Simulation summary

orthorhombic Pb₂CdSnS₄ (Pmm2) by PBEsol => power reflection coefficient at 589 nm 46.87 %, RI at 589 nm 4.372, extinction coefficient k at 589 nm 2.014, RI at 193 nm 1.154, extinction coefficient k at 193 nm 1.734
orthorhombic AuAgPdSn (Ama2) by PBEsol => power reflection coefficient at 589 nm 58.38 %, RI at 589 nm 2.431, extinction coefficient k at 589 nm 3.405, extinction coefficient k at 193 nm 1.843